DFT results

Cs2Sc3MgIr8Al2Ge2 (I4/mmm) by r2SCAN+rVV10 => average volume per atom 19.0 Å³ per atom
monoclinic ScZr4N (scandium zirconium nitride) (C2/c), no spin by DFT (r2SCAN) => average volume per atom 20.4 Å³ per atom
Nb5Ge2P (I4/mcm) by DFT (r2SCAN) => average volume per atom 16.2 Å³ per atom
trigonal Au5Bi2Sb4 (gold bismuth antimonide) (P-3m1) by r2SCAN+D4 => average volume per atom 24.4 Å³ per atom
tetragonal GeV2O6 (P4_2/mnm) by r2SCAN+U => average volume per atom 9.6 Å³ per atom
Lu6Sc5AlO18 (Cm) by r2SCAN0 => average volume per atom 12.5 Å³ per atom
tetragonal intermetallic Ca5LaCu16Al7 (P4/mmm) by DFT (r2SCAN) => average volume per atom 16.5 Å³ per atom
tetragonal KAg3Hg2Ge2S8 (P-4) by DFT (r2SCAN) => average volume per atom 24.2 Å³ per atom
orthorhombic SrGa2Se4 (strontium gallium selenide) (Cccm) by r2SCAN+rVV10 => average volume per atom 26.5 Å³ per atom
orthorhombic NaSr2AsO4 (Pmn2_1) by DFT (r2SCAN) => average volume per atom 15.7 Å³ per atom
hexagonal Ti8Ge3N6 (P-6m2) by DFT (r2SCAN) => average volume per atom 11.5 Å³ per atom
rhombohedral CdZnTeSe (R3m) by HSE06+D3 => average volume per atom 27.6 Å³ per atom
Ge3I4Br2 (C2/m) by r2SCAN+D4 => average volume per atom 34.5 Å³ per atom
cubic intermetallic Lu4NiAu3Pb4 (P-43m) by DFT (r2SCAN) => average volume per atom 24.3 Å³ per atom
trigonal B4As3S4 (P-3) by r2SCAN+rVV10 => average volume per atom 17.5 Å³ per atom
KLiY2Ge2S6 (P21/m) by r2SCAN+rVV10 => average volume per atom 24.3 Å³ per atom